anatase TiO2 with 1 Sc for Ti and 1 V for Ti in 8 formula units, lowest arrangement found, stress-free, space group P-42m, the ideal anatase cell's axes a ≤ b / r²SCAN+rVV10 (remark: this method missed its lab check) / soft-mode frequency along a: 192 cm-1 / soft-mode frequency along b: 192 cm-1 / soft-mode frequency along c: 304 cm-1 / soft-mode share of the ionic permittivity along a: 0.13 / soft-mode share of the ionic permittivity along b: 0.13 / soft-mode share of the ionic permittivity along c: 0.58
Mn at the Σ11 (113)[1-10] symmetric tilt grain boundary in fcc Rh, substituting on the most compressed Rh site, one solute atom per 0.84 nm² / r²SCAN (remark: this method missed its lab check) / segregation energy from a substitutional site in bulk Rh (negative if bound): -0.01 eV
pristine molybdenum (110) substrate, surface Mo atom (bonded to 10 Mo, and to S of the adsorbate; level with the adsorbate-free surface's top heavy atom; one of 3 alike) beside reacted SOCl2 (split into S (on Mo), O (on Mo) and 2 × Cl (on Mo)), surface concentration Γ = 0.89 nm⁻² / PBEsol ΔSCF on r²SCAN+rVV10 geometries (remark: other products may be lower) / core-level Mo 3d5/2 binding energy (from the Fermi level, calibrated to one measured line): 227.77 eV / core-level Mo 3d5/2 binding-energy shift (relative to the substrate's own line): -0.13 eV
[WO2Cl2(OH)2]²⁻ dianion in the aqueous phase, singlet state, octahedral geometry / ωB97M-V/SMD//B3LYP-D4 with 12 explicit outer waters / total intrinsic atomic orbital charge on the outer waters: -0.34 e